When an m-HfO2 (-101) slab in vacuum (P21/c, 8 cation layers) (3 HF adsorbed on each surface per 35 Å² cell) is calculated with r2SCAN+rVV10 (remark: not checked against measurements), the average bond length d_avg in cation layer 1 from the surface (mean of both sides of the slab) is 2.098 angstrom, the average bond length d_avg in cation layer 2 from the surface (mean of both sides of the slab) is 2.129 angstrom, the average bond length d_avg in cation layer 3 from the surface (mean of both sides of the slab) is 2.125 angstrom and the average bond length d_avg in cation layer 4 from the surface (mean of both sides of the slab) is 2.125 angstrom.
We ran r2SCAN+rVV10 on an isolated slab with 8 metal-atom layers built from bulk non-polar Pbcn ZrO2 in the (011) orientation (hkl relative to a 5.0 Å × 5.6 Å × 5.2 Å cell, unpassivated) (remark: not checked against measurements; the Pbcn crystal isn't quite a minimum; the film left that phase as it relaxed, and what it became depends on the search) and found that its average bond length d_avg in cation layer 1 from the surface (mean of both sides of the slab) is 2.041 angstrom, its average bond length d_avg in cation layer 2 from the surface (mean of both sides of the slab) is 2.081 angstrom, its average bond length d_avg in cation layer 3 from the surface (mean of both sides of the slab) is 2.127 angstrom and its average bond length d_avg in cation layer 4 from the surface (mean of both sides of the slab) is 2.109 angstrom.
When a free-standing (011) film of 8 cation layers cut from monoclinic (P21/c) Hf0.5Zr0.5O2 (Hf and Zr in alternate planes, with 3 × (O replaced by 2 F) on each face per 38 Å² cell) is calculated with r2SCAN+rVV10 (remark: not checked against measurements), the average bond length in cation layer 1 from the surface with the higher vacuum level is 2.068 angstrom, the average bond length in cation layer 2 from the surface with the higher vacuum level is 2.123 angstrom, the average bond length in cation layer 3 from the surface with the higher vacuum level is 2.137 angstrom, the average bond length in cation layer 4 from the surface with the higher vacuum level is 2.139 angstrom, the average bond length in cation layer 5 from the surface with the higher vacuum level is 2.139 angstrom and the average bond length in cation layer 6 from the surface with the higher vacuum level is 2.138 angstrom.
We ran r2SCAN+rVV10 on a free-standing (001) film of 3 cation layers cut from α-PbO2-type (Pbcn) GeO2 (indexed on a 4.3 × 5.3 × 4.8 Å cell, bare) (remark: not checked against measurements; it may have no barrier to the lower form; only metastable) and found that its average bond length d_avg in cation layer 1 from the surface (mean of both sides of the slab) is 1.792 angstrom and its average bond length d_avg in cation layer 2 from the surface (mean of both sides of the slab) is 1.875 angstrom.
We ran r2SCAN+rVV10 on a freestanding (0001)-oriented film of wurtzite ZnO (P63mc, 10 cation layers thick) (adsorbate-free) (remark: not checked against measurements; the relaxation didn't fully converge) and found that its layer-averaged bond length for cation layer 1 (layer 1 at the positive polar face) is 1.923 angstrom, its layer-averaged bond length for cation layer 2 (layer 1 at the positive polar face) is 1.964 angstrom, its layer-averaged bond length for cation layer 3 (layer 1 at the positive polar face) is 1.959 angstrom, its layer-averaged bond length for cation layer 4 (layer 1 at the positive polar face) is 1.958 angstrom, its layer-averaged bond length for cation layer 5 (layer 1 at the positive polar face) is 1.960 angstrom and its layer-averaged bond length for cation layer 6 (layer 1 at the positive polar face) is 1.960 angstrom.
We ran r2SCAN+rVV10 on a free-standing (100)-cut slab of Pbca TiO2 (brookite) containing 6 layers of metal atoms (Miller indices refer to a 9.2 × 5.4 × 5.1 Å cell, 1 O per 28 Å² cell on each surface replaced by 2 F each) (remark: not checked against measurements) and found that its average bond length d_avg in cation layer 1 from the surface (mean of both sides of the slab) is 1.875 angstrom, its average bond length d_avg in cation layer 2 from the surface (mean of both sides of the slab) is 1.941 angstrom and its average bond length d_avg in cation layer 3 from the surface (mean of both sides of the slab) is 1.943 angstrom.